DFT results

| compound | method | remark | d-band centre of top-layer Ni with respect to EF [eV] |
|---|---|---|---|
| two layers of pseudomorphic Ni on Cu(100) | DFT (PBEsol) | the added element's arrangement is assumed | -1.41 |